Simulation summary

Within optB88-vdW//rev-vdW-DF2, HCOOH* → CHOH* + O* on acac-precovered Ir(111) (1.9 acac/nm²) (1.61 nm² cell, acac: acetylacetonate) (remark: the same calculation in rev-vdW-DF2 missed its lab check on clean surfaces' barriers; any barrier to entering the layer is left out) is found to have an energy of the activated complex relative to the reactant in the gas phase of 0.13 eV. the aqueous cleavage of the Si-Ge bond of Si(GeH3)(OH)2-GeH3 (a cluster model of SiGe) by HF2⁻ (4 further explicit waters, etchant at 1 mol/L, associative path) was studied in r2SCAN-D4/SMD//B3LYP-D4 (remark: this method missed its lab check), where its Gibbs free energy of the product complex relative to the separated reactants at 25 °C equals -88.6 kJ/mol. Within r2SCAN molecular dynamics, the recoil ejection of O from the surface of monolayer of MoS2, then modified (S replaced by 2 O: 2.9 per nm²) (kick along the outward normal to the O atom, which has 1 O-Mo bond to the surface and is outermost, 1.40 nm² cell at 0 K) (remark: not checked against measurements) is found to have a threshold recoil energy E_th of 7.14 eV and a ratio of threshold recoil energy to frozen-atom removal energy of 1.13. Within r2SCAN+rVV10, a ferroelectric Pca2_1 Hf0.5Zr0.5O2(001) film sandwiched between Pd(110) electrodes under short-circuit conditions (8 cation planes thick, ordered alloy, fcc Pd strained to fit the film, abrupt single-domain model, polarization counted from cubic fluorite) (remark: not checked against measurements; an electrode reconstructed) is found to have a zero-field out-of-plane polarisation of the structure at the film centre, referenced to the cubic fluorite phase of 59.3 μC/cm2, a D at the film center of 60.6 μC/cm2 and a mid-film strain along the film normal, referenced to bulk with identical in-plane lattice constants of -0.3 %. Within PBEsol, charge-compensated Ga/Sc co-doped polar orthorhombic Hf0.5Zr0.5O2 (Pca2_1) with Ga on 3.12% and Sc on 3.12% of cation sites and vacancies on 1.56% of O sites (stress-free, one quasi-random Hf15Zr15GaScO63 cell) is found to have an average low-frequency dielectric constant at constant strain of 24.6, an ε_aa(0) at fixed strain, a being the long axis of 21.5, an ε_22(0), electronic plus ionic, at fixed strain of 26.0 and an ε_c at fixed strain (static, polar axis) of 26.1. An aluminum vacancy defect next to a lanthanum dopant on an aluminum site in alpha-alumina in No. 167 (charge -3, atom: Al with 6 O at 1.84 to 1.98 Å, 2.4 Å from the defect) was studied in PBEsol ΔSCF on r2SCAN geometries (remark: such values missed their lab check, which had only other elements), where its Al 2p core-electron binding energy shift (ΔCEBE) relative to the pristine lattice equals -1.50 eV. Within DD-r2SCAN, Be on Al's site next to S on N's site in wurtzite AlN in P63mc (in its lowest form at each charge) (remark: not checked against measurements) is found to have a relaxation volume for q = +1, E_F at the VBM of 9.9 Å^3, an Ω_rel for q = +1 with E_F at the conduction-band minimum of 16.9 Å^3, a linear strain dependence of the formation energy under in-plane biaxial tension on (001), defect charge +1, Fermi level pinned at the valence band edge of -100 meV/%, a lowest slope of formation energy vs. tensile strain among defect orientations, uniaxial stress along [100], charge +1, Fermi level at the valence band maximum of -47 meV/% and a maximum strain derivative of the defect formation energy over orientations, uniaxial tension along [100], charge state +1, Fermi level at the VBM of -12 meV/%. Within r2SCAN+rVV10, the etch step (*Ge)2(*GeH)Ge(OH) + HCl(g) → (*Ge)2GeCl(OH) + *GeH2 (HCl breaking the Ge-Ge dimer bond) on dimerized Ge(100)-(2×1) with one OH at the same end of every dimer in the row and one H at the opposite end (at the Ge that starts bonded to O at 1.80, Ge at 2.44, Ge at 2.45 and Ge at 2.51 Å, whose 2.51 Å bond breaks, 1.28 nm² cell) is found to have a Ge-Cl distance at the transition state (a bond that the reaction forms) of 3.12 Å, a Ge-H distance at the transition state (a bond that the reaction forms) of 1.75 Å, a chlorine–hydrogen separation in the transition state for the bond that breaks of 1.90 Å, a scissile Ge–Ge bond length in the transition-state geometry of 3.04 Å and a TS imaginary frequency (lower bound) of 602 cm-1. Within CCSD(T)//ωB97X-D3(BJ), the silyl-transfer reaction CrO2Cl2 + SiH2Cl2 → CrO2(SiHCl2)Cl + HCl in the gas phase (remark: not checked against measurements; a species has a lower, rearranged form) is found to have a Δ_rH(298 K) of 31.4 kJ/mol. the product complex for the gas-phase ligand-exchange reaction Pt(CH3)Cl(CO)2 + Al(CH3)3 → Pt(CH3)2(CO)2 + Al(CH3)2Cl (singlet) was studied in r2SCAN-D4//ωB97X-D3(BJ) (remark: not checked against measurements), where its enthalpy relative to the separated reactants at 298 K equals -120.6 kJ/mol. Within HSE06, F on O's site in HfSiO4 in I41/amd (net spin 0 μB at charge +1 and 1 μB at charge 0) (remark: one charge is never the lowest (negative U); such values missed their lab check) is found to have a lattice relaxation energy in charge state +1, starting from the relaxed structure of charge state 0 of 3.28 eV. V_O+H near the interface of Al2O3 and In-terminated InAs(001) (0.4 Å into the amorphous Al2O3 from interface 1, the upper cation-terminated (001) face of InAs against Al2O3) was studied in r2SCAN (remark: one site in one model; one charge is only metastable; the passivant doesn't stay bonded at the defect; includes a wider rearrangement of the stack; its depth differs with its charge; the same calculation in HSE06 missed its lab check), where its E(+3/+1) − E_V, with E_V of InAs equals -0.30 eV. Within r2SCAN-D4//ωB97X-D3(BJ), the gas-phase dissociative electron attachment e⁻ + Pt(CO)2(NCMe) → Pt(CO)2⁻ + MeCN (NCMe: acetonitrile) (remark: not checked against measurements) is found to have an E_th (thermochemical, 0 K) of -0.54 eV. Within rev-vdW-DF2, Al(dmap)I2 adsorbed on Al-terminated NiAl(100) (dmap: 1-dimethylamino-2-propoxide) (remark: some starts fell apart, so it may be short-lived) is found to have a C–O bond length in the adsorbate of 1.46 Å, a maximum C-N bond length within the adsorbate of 1.51 Å and a maximum Al-I bond length within the adsorbate of 2.83 Å. Within r2SCAN+rVV10, wurtzite-structure AlN containing 16.7 at.% zinc and 16.7 at.% titanium relative to total cations ((0001) film at -1% biaxial strain, one quasi-random Al32Zn8Ti8N48 cell, uniform polarization reversal through the layered hexagonal structure) (remark: this method missed its lab check; real films switch at far lower fields) is found to have a forward-switching intrinsic E_c, from the steepest gradient of the energy–polarization path of 32.9 MV/cm and an intrinsic coercive field from the maximum slope of the switching path, backward of 32.2 MV/cm. The recoil ejection of AlCl from the surface of initially bare Al(111), then modified (added Cl: 3.6 per nm²) (kick along the outward normal to the group fragment of 1 Al and 1 Cl as a whole with ligands that it shared with its neighbours, which has 8 Al-Al and 1 Cl-Al bonds to the surface and whose Al lies 3.55 Å below the highest atom, 0.83 nm² cell at 0 K) was studied in PBEsol on r2SCAN geometries (remark: the same calculation in r2SCAN missed its lab check on differences between elements' cohesive energies), where its frozen-atom removal energy (to take neutral fragment of 1 Al and 1 Cl far away with every atom frozen) equals 3.70 eV. An O atom (bonded to 2 Ga and 1 Zn; 3.33 Å from the defect) at an O vacancy (charge 0; the missing O was bonded to 2 Ga and 1 Zn; nearest metals Ga at 1.4 Å, Ga at 1.7 Å, Zn at 2.1 Å, Ga at 3.5 Å and Ga at 3.8 Å) in non-crystalline Ga-Zn oxide of metal composition Ga:Zn = 2:1 was studied in HSE06 on r2SCAN geometries (remark: such values missed their lab check; a learned potential made the glass), where its NQCC C_Q for ¹⁷O equals 5.14 MHz. An In atom (bonded to 5 O; 3.51 Å from the defect) at an O vacancy (charge 0; the missing O was bonded to 3 In; nearest metals In at 1.6 Å, In at 2.0 Å, In at 2.4 Å, Zn at 3.1 Å and In at 3.5 Å) in amorphous In-Zn oxide (In:Zn = 2:1) was studied in r2SCAN (remark: not checked against measurements; a learned potential made the glass; with the core hole its sign may differ), where its initial-state contribution to the In 1s binding energy shift from the average over In atoms in the defect-free film equals 0.11 eV and its initial-state In 1s core-level shift (CLS) from the same atom's binding energy in the pristine structure equals 0.06 eV. Within r2SCAN molecular dynamics, one impact of a neutral 5 eV O atom on rearranged form of amorphous SiO2 with F (incident along the normal, aimed at a point 0.1 Å from the highest Si atom, on a line that passes 0.89 Å from F 0.8 Å above the top and 0.10 Å from Si 0.4 Å below the top, slab at 0 K, depths below the host's highest atom, negative above it) (remark: the total energy wasn't well conserved; one trajectory, not a mean; a learned potential made the glass) is found to have a ΔE_pot at 1.2 fs of -0.02 eV, a ΔE_pot at 9.3 fs of 0.04 eV, a ΔE_pot at 17.7 fs of 1.04 eV, a ΔE_pot at 21.9 fs of 1.94 eV, a ΔE_pot at 30.7 fs of 1.54 eV and a ΔE_pot at 45 fs of 1.69 eV. The etch step SOCl2(g) → Cl (on 2 La) + SOCl (on 1 La and 1 O), with the surface's La-O formed (SOCl2 breaking its S-Cl bond) on clean hexagonal La2O3(0001) (1.20 nm² cell) was studied in HSE06-D3(BJ)//r2SCAN+rVV10 (remark: not checked against measurements; the adsorbed state is a chemically bound adduct; the path starts from an adduct), where its initial-state adsorption energy E_ad (negative for binding) equals -1.16 eV. the gas-phase dissociative ionization e⁻ + HfCp(NMe2) → HfCp + NMe2⁺ (rearranged) + 2 e⁻ was studied in B2GP-PLYP-D3(BJ)//ωB97X-D3(BJ) (remark: not checked against measurements; spin-contaminated), where its E_th (thermochemical, 0 K) equals 9.70 eV. An O atom (bonded to 1 In and 2 Ga; to 2 In and 2 Ga without the defect; 3.85 Å from the defect) at an O vacancy (charge +2; the missing O was bonded to 2 In and 1 Ga; nearest metals In at 2.1 Å, In at 2.4 Å, Ga at 2.8 Å, Ga at 3.1 Å and Zn at 3.3 Å) in amorphous multicomponent oxide with In, Ga and Zn cations in a mole ratio of 2:3:1 was studied in HSE06 on r2SCAN geometries (remark: such values missed their lab check; a learned potential made the glass; includes a lasting rearrangement of the glass), where its NQCC C_Q for ¹⁷O equals 5.11 MHz. Within r2SCAN+rVV10, an uncharged 180° domain wall in an NbOI2-type monolayer of NbOFCl (Cl and F on alternate bridges, with the metals paired across Cl) (started between two pairs of chains, two walls per 4 cells) (remark: not checked against measurements; the wall may be at a saddle, and functionals differ widely) is found to have a DW energy E_DW (negative if the striped state is preferred) of -2.70 meV/Å, a DW thickness via the steepest gradient between neighboring rows of 3.1 Å and a peak polar displacement between the walls normalised to that of the uniformly polarised layer of 1.08. Within HISS, O on N's site next to a vacancy of N in β-Si3N4 in P63/m (on the N site with 3 Si neighbours at a mean 1.73 Å and the N site with 3 Si neighbours at a mean 1.74 Å, net spin 0 μB at charge 0 and 1 μB at charge -1, in a metastable form at charge -1) (remark: this method missed its lab check) is found to have a (0/-1) charge transition level above the VBM of 5.15 eV and a (0/-1) charge transition level below the CBM of 1.48 eV. Within HSE06 on r2SCAN geometries, a Ga atom (bonded to 5 O; to 6 O without the defect; 3.68 Å from the defect) at interstitial H (charge -1; as H on metal; nearest metals Ga at 1.7 Å, In at 2.1 Å, In at 2.1 Å, In at 2.9 Å and Ga at 3.2 Å) in amorphous In-Ga-Zn oxide (In:Ga:Zn = 3:2:1) (remark: such values missed their lab check; a learned potential made the glass; usually not the lowest form at this charge) is found to have a ⁷¹Ga C_Q of -18.1 MHz. A Ga atom (bonded to 4 O; 3.95 Å from the defect) at interstitial H (charge +1; as a hydroxyl; nearest metals Ga at 2.3 Å, Ga at 2.4 Å, Ga at 2.5 Å, Ga at 2.6 Å and Ga at 3.4 Å) in non-crystalline Ga-Zn oxide of metal composition Ga:Zn = 5:1 was studied in r2SCAN (remark: not checked against measurements; a learned potential made the glass; includes a lasting rearrangement of the glass; without the cell's charged background, about 0.2 eV higher per unit of positive charge; with the core hole its sign may differ), where its initial-state contribution to the Ga 1s binding energy shift from the average over Ga atoms in the defect-free film equals -0.29 eV and its initial-state Ga 1s core-level shift (CLS) from the same atom's binding energy in the pristine structure equals 0.01 eV. Within TASK, N substituting for O near the interface of Al2SiO5 on GaN(0001) (0.8 Å into the amorphous Al2SiO5 from interface 1, the Ga face, (0001), of GaN against Al2SiO5, at a site bonded to 2 Al + 1 Ga) (remark: one site in one model; the same calculation in HSE06 missed its lab check) is found to have an E(0/-1) − E_V, with E_V of GaN of 1.67 eV. Within TASK on r2SCAN geometries, heavily Te-doped AlN (P6₃mc) at a doping level of 6.7×10²⁰ cm⁻³ (1.39% of N replaced) (periodic array of neutral dopants, at the undoped r2SCAN lattice, site symmetry m, no spin-orbit coupling) (remark: not checked against measurements) is found to have a computed average minority-spin Te p-level energy in the gap above the valence-band edge of 0.70 eV, a computed lowest energy of the minority-spin Te p-like state in the forbidden gap, measured from the valence-band maximum of 0.49 eV, a computed top of the minority-spin Te p level in the gap above the valence band edge of 0.93 eV, an electron filling of the spin-minority Te p-derived gap level of 100 % and a minority-spin Te p gap-level weight on Te of 40 %. Within binary-encounter-Bethe (BEB) theory on Hartree-Fock orbitals with an ωB97M-V threshold, gaseous BMe2(NiPr2) (name: (diisopropylamino)dimethylborane) (remark: not checked against measurements) is found to have an electron-impact total ionization cross section (TICS) at 10 eV of 0.218 Å², an electron-impact total ionization cross section (TICS) at 12 eV of 0.582 Å², an electron-impact total ionization cross section (TICS) at 15 eV of 2.28 Å², an electron-impact total ionization cross section (TICS) at 20 eV of 7.90 Å², an electron-impact total ionization cross section (TICS) at 30 eV of 16.4 Å² and an electron-impact total ionization cross section (TICS) at 50 eV of 23.7 Å². Calcium diffusion via vacancies in tantalum diboride in No. 191 (on Ta's site, paired with a vacancy of Ta) was studied in r2SCAN (remark: not checked against measurements; the ideal crystal is unstable in this method), where its solute–vacancy binding enthalpy at 0 K (positive when the pair is bound) equals 0.01 eV. Ge–O bond cleavage in Ge(OH)3-OGe(OH)3 (a cluster model of GeO2) by HF2⁻ in aqueous solution (6 further explicit waters, etchant at 1 mol/L, associative path) was studied in ωB97M-V/SMD//B3LYP-D4 (remark: this method missed its lab check), where its E_el(reactant complex) − E_el(separated reactants) equals -66.8 kJ/mol, its ΔE‡_el (separated reactants → TS1, Ge-F bond formation) equals -52.9 kJ/mol, its electronic energy of adduct IM1 with respect to the separated reactants equals -79.9 kJ/mol, its ΔE(TS2, H transfer) relative to separated reactants equals -60.9 kJ/mol, its electronic energy of the second intermediate (adduct) relative to the isolated reactants equals -67.6 kJ/mol and its ΔE_elec of the product complex vs. separated reactants equals -104.8 kJ/mol. Within r2SCAN, interstitial nitrogen in diplatinum silicide in No. 139 (remark: not checked against measurements) is found to have a relative formation energy of N (most stable site = 0) under extreme Pt-rich conditions, at which a native defect forms at no energy cost of 0.26 eV.